First-principles data

Formula; Functional; Shortest C-C distance [Å]; Shortest C-Ta distance [Å]; Shortest Ta-Ta distance [Å]
Σ83 (119)[1-10] symmetric tilt grain boundary in rock-salt TaC; r2SCAN meta-GGA; 1.44; 2.06; 2.89